Calculated properties

Ba4Ge2SeS7 in P1, #1 by DFT-LDA (remark: doubtful: it includes the strain energy of another functional's geometry) → E_f -1.54 eV atom⁻¹
MgSeO4 in I-4, #82, -0.75% (001) biaxial strain by hybrid DFT (HSE06) → theoretical Eg 6.29 eV
CsYS2 in P63/mmc by DFT (r2SCAN) → theoretical Eg 2.62 eV
La2SiO5 in I41/amd, #141 by DFT (PBEsol) → E_f -3.11 eV atom⁻¹
VB2 in R-3m, #166, -1.6% uniaxial strain parallel to [0001] by DFT (PBEsol) (remark: without LO-TO splitting) → highest Γ-point phonon frequency 1000 cm^-1
CaHOF in R3m, #160, +0.8% (0001) biaxial strain by DFT (r2SCAN) → lowest optical phonon frequency at Γ (imaginary shown as negative) 239.5 cm^-1, mean electronic dielectric constant ε∞ 2.167, orientationally averaged refractive index in the long-wavelength limit 1.472, extraordinary minus ordinary refractive index -0.057
BaSrSe2O6 in R-3, #148 by HISS → lowest optical phonon frequency at Γ (imaginary shown as negative) 78.69 cm^-1
Cd3HgS2Te2 in R3m by HSE12 → theoretical Eg 0.75 eV
Ti5W in P4/mmm, #123 by DFT (PBEsol) → ρλ along the c-axis 12.39 10⁻¹⁶ Ω m²
Mn2Fe2PdNi in P2/m, #10 by PBEsol+SOC → average DOS within approximately ±0.2 eV of the Fermi level 0.997 states/eV per atom, largest on-site spin moment 3.300 μB, largest absolute orbital contribution to an atom's magnetic moment 0.054 μB
TaZrC2 in R3m, #160 by hybrid DFT (HSE06) → E_f -0.63 eV atom⁻¹
InNbO4 in P2/c, #13 by HSE06+BSE → binding energy Eb of the lowest-energy direct exciton 0.551 eV, E_opt (first bright exciton) 4.525 eV, RI at 589 nm (incl. excitons) 2.314